| formula | space group | method | result |
|---|---|---|---|
| PbHCl | P63/mmc, #194 | RPBE | E_form -0.30 eV per atom |
| Janus SnSSe | - | optB88-vdW | mean atomic volume 25.0 A^3/atom |
| NiCu4F7 | F-43m, #216 | r2SCAN | net magnetic moment μ 0.25 μB per atom |
| Cd4TeSe3 | P-43m, #215 | PBEsol+D3 | Poisson's ratio νH in the Hill approximation 0.390; vL (polycrystal) 3.612 km/s; S-wave velocity of the polycrystalline material 1.534 km/s; θD from elastic constants 168.1 K |